DFT results

| formula | space group | system | functional | remark | result |
|---|---|---|---|---|---|
| monoclinic Ga2O3 | - | carbon-vacancy pair (C_O–V_O), on the O site with 3 Ga neighbours at a mean 1.91 Å and the O site with 4 Ga neighbours at a mean 2.01 Å, net spin 0 μB at charge 0 and 1 μB at charge -1 | DD-r²SCAN | one charge is never the lowest (negative U); from an extrapolated curve; such values missed their lab check | relaxation energy (charge -1, from the geometry of charge 0) 3.10 eV |
| zinc-blende AlAs | F-43m | vacancy of As, net spin 0 μB at charge +3 and 1 μB at charge +2 | DD-r²SCAN | one charge is never the lowest (negative U); such values missed their lab check | relaxation energy (charge +3, from the geometry of charge +2) 0.59 eV; Huang Rhys factor (charge +3, from the geometry of charge +2) 29; effective phonon energy (charge +3, along the +3/+2 configuration coordinate) 20 meV; relaxation energy (charge +2, from the geometry of charge +3) 0.47 eV; Huang Rhys factor (charge +2, from the geometry of charge +3) 23; effective phonon energy (charge +2, along the +3/+2 configuration coordinate) 19 meV |